Ru$_3$Cu$_5$Ni$_4$ (P3m1) by r2SCAN => density 9.901 g/cm³, mean distance to the nearest neighbour 2.485 Å, lattice constant a 4.077 Å, lattice constant c 9.971 Å, mean distance from the Ru site to its 8 nearest neighbours 2.495 Å
PbPt$_7$ (Fm$\bar{3}$m), (110) plane strained biaxially by -1% by r2SCAN => density 20.19 g/cm³, mean distance to the nearest neighbour 2.814 Å, shortest distance from Pt to its first shell of neighbours 2.814 Å, longest distance from Pt to its first shell of neighbours 2.888 Å, strain normal to the (110) plane 1.589 %
CrNb$_2$N$_3$ (I4/mmm) by PBEsol => density 7.791 g/cm³, mean distance to the nearest neighbour 2.091 Å, lattice constant a 3.045 Å, lattice constant c 12.86 Å, mean distance from the Cr site to its 6 nearest neighbours 2.111 Å
Ba4BiI5 (Immm) by r2SCAN => density 4.647 g/cm³, mean distance to the nearest neighbour 3.491 Å, lattice constant a 5.237 Å, lattice constant b 9.446 Å, lattice constant c 20.12 Å, mean distance from the Bi site to its 6 nearest neighbours 3.525 Å
MgTi3Fe8 (R3m) by r2SCAN (remark: doubtful) => density 6.346 g/cm³, mean distance to the nearest neighbour 2.550 Å, lattice constant a 4.843 Å, lattice constant c 23.75 Å, mean distance from the Ti site to its 16 nearest neighbours 2.871 Å
CdHfO$_3$ (cadmium hafnate) (R$\bar{3}$) by HSE06 => density 8.568 g/cm³, mean distance to the nearest neighbour 2.079 Å, lattice constant a 5.505 Å, lattice constant c 15.02 Å, mean distance from the Hf site to its 6 nearest neighbours 2.084 Å
PtNi$_3$Ti$_3$Sb$_4$ (Cm) by r2SCAN => density 7.939 g/cm³, mean distance to the nearest neighbour 2.521 Å, lattice constant a 8.416 Å, lattice constant b 8.460 Å, lattice constant c 7.194 Å, β of the conventional cell 125.1 °
NiAgSn2 (P21/m) by PBEsol => density 9.019 g/cm³, mean distance to the nearest neighbour 2.671 Å, lattice constant a 5.477 Å, lattice constant b 4.063 Å, lattice constant c 7.189 Å, β of the conventional cell 111.6 °
Mn$_5$Hf$_4$Y (P4/mmm) by r2SCAN => density 10.10 g/cm³, mean distance to the nearest neighbour 2.800 Å, lattice constant a 3.211 Å, lattice constant c 17.19 Å, mean distance from the Mn site to its first shell of neighbours 2.938 Å
AuAgW$_{16}$ (C2/m) by r2SCAN => density 18.59 g/cm³, mean distance to the nearest neighbour 2.708 Å, lattice constant a 10.06 Å, lattice constant b 9.541 Å, lattice constant c 6.375 Å, β of the conventional cell 108.5 °
In$_2$Si (Fm$\bar{3}$m) by r2SCAN => density 5.663 g/cm³, mean distance to the nearest neighbour 2.906 Å, lattice constant a 6.711 Å, mean distance from the Si site to its 8 nearest neighbours 2.906 Å
VIr4Ge3 (I4/mmm) by PBEsol => density 15.26 g/cm³, mean distance to the nearest neighbour 2.635 Å, lattice constant a 4.012 Å, lattice constant c 14.03 Å, mean distance from the Ir site to its 8 nearest neighbours 2.665 Å
Au$_2$Sc$_3$Si$_4$ (C2/m) by r2SCAN => density 6.783 g/cm³, mean distance to the nearest neighbour 2.516 Å, lattice constant a 10.13 Å, lattice constant b 4.123 Å, lattice constant c 7.963 Å, β of the conventional cell 109.3 °
CdPt$_2$W (P4/mmm) by r2SCAN => density 17.62 g/cm³, mean distance to the nearest neighbour 2.759 Å, lattice constant a 2.819 Å, lattice constant c 8.138 Å, mean distance from the W site to its 12 nearest neighbours 2.766 Å
Zn$_3$Co$_5$ (Cmmm) by PBEsol => density 9.045 g/cm³, mean distance to the nearest neighbour 2.481 Å, lattice constant a 7.013 Å, lattice constant b 7.207 Å, lattice constant c 3.566 Å, mean distance from the Co site to its 12 nearest neighbours 2.513 Å
WMgS$_4$ (P2/c) by r2SCAN => density 4.553 g/cm³, mean distance to the nearest neighbour 2.324 Å, lattice constant a 5.697 Å, lattice constant b 7.168 Å, lattice constant c 6.008 Å, β of the conventional cell 90.70 °